Within r2SCAN, CoNi2Si2Ti (space group P21/m, no. 11) is found to have a theoretical VBM–CBM gap of 0.00 eV. ordered Mg0.5Cd0.5I2 (space group R-3m, no. 166) was studied in r2SCAN+D3(BJ), where its unit-cell parameter a equals 4.206 Å and its cell length c equals 41.52 Å. Within HSE06, ordered Hf1.5Zr0.5N2O (space group Amm2, no. 38) is found to have a ρ of 6.896 g/cc, a mean NN distance of 2.015 Å, a unit-cell parameter a of 5.626 Å, a lattice constant b of 5.626 Å, a cell length c of 10.88 Å and an average nearest-neighbor distance around Zr (CN = 5) of 2.110 Å. The (10-10) surface of La6RhSn2 (space group P-62m) (22.0 Å film) was studied in r2SCAN, where its E_vac − EF equals 2.47 eV. Within HSE06, IrO6Ru2 (space group P-3m1, no. 164) is found to have a theoretical VBM–CBM gap of 0.00 eV. Within SevenNet-0 (machine-learned potential), Ru5Ni3 (space group P-6m2) is found to have a V/N of 12.9 Å3/atom. Within PBEsol, H2InO5P(100) surface (space group P-1, no. 2) (t_film = 10.4 Å) is found to have a valence band maximum below the vacuum level of 6.79 eV. Within HISS, CoNiPd(100) surface (space group C2/m, no. 12) (t_film = 15.9 Å) is found to have a theoretical VBM–CBM gap of 0.00 eV.